DFT results

## rhombohedral arsenious oxide (As₂O₃) in #160
DSH results
calculated lowest direct bandgap: 6.167 eV
experiment: As2O3 (monoclinic, P21/c): band gap 4.0 eV

## orthorhombic Co₂FeRu₅ in #65, on the lattice of FeCo2Ni5
HISS results
N(E) within ~0.2 eV of EF: 0.551 states/eV per atom